First-principles data

Formula & Space group & Functional & Calculated energy gap [eV] \\
\hline
GaRuSr$_{2}$ & R3m, No. 160 & OFR2 & 0.00 \\